Co₂CuHO₄ (P321), face: (2 1 1) by r2SCAN+U → surface area fraction of the dominant form on the equilibrium crystal shape 54 %, equilibrium crystal shape (ECS) elongation 1
CsNaS (P6₃/mmc) by rev-vdW-DF2 → formation energy from the elements -1.1 eV per atom
La₄O₉Y₂(20-1) surface (C2/m) by r2SCAN meta-GGA → ionization potential (semilocal DFT) 5.95 eV, electron affinity χ from a semilocal functional 2.04 eV
BiOS (I4/mmm) by r2SCAN+rVV10 → ρ 7.63 g/cm³, formation energy with respect to competing phases 80 meV/atom, E_coh per atom 3.72 eV per atom
zircon-type yttrium orthoarsenate by r2SCAN meta-GGA → ρ 4.81 g/cm³, formation energy with respect to competing phases -188 meV/atom, E_coh per atom 5.65 eV per atom; vs experimental value: density = 4.866 g/cm³ (chernovite, single crystal, calculated from X-ray cell)
Al₄Hg₂Ti₅ (I4/mmm) by r2SCAN meta-GGA (remark: the magnetic order is undecided) → largest site-resolved magnetic moment 0.21 μ_B, μ0M 0.00 T, magnitude of the spin polarisation of the Fermi-level density of states 0.00 %, FM stabilisation energy against the most favourable competing order 0.0 meV per magnetic atom
HgIn2SnS6 (I41/amd), interstitial Ag by r2SCAN meta-GGA (remark: may include the filling of a band) → Ag binding energy (one added atom) 0.03 eV
Be₇Cd₃₁Ga₂S₄₀ (P1) by r2SCANh → computed electronic band gap 0.9 eV
AsO₁₀Ta₃ (P1) by r2SCAN meta-GGA → formation energy from the elements -2.6 eV per atom
B₂C₂Ce (P4/mbm) by r2SCAN meta-GGA → magnetic moment per atom 0.0 μ_B/atom
Al₁₈Ga₃Nb₅ (Cmmm) by r2SCAN meta-GGA → ρ 4.69 g/cm³, formation energy with respect to competing phases 38 meV/atom, E_coh per atom 4.38 eV per atom, N(EF) 0.19 per eV per atom
HHf₅O₁₂Sc (P2₁/c) by r2SCAN meta-GGA → formation energy from the elements -3.6 eV per atom